First-principles data

HSE gives Rh2CdAu3Zn6 in I4mm a calculated band gap of 0.00 eV.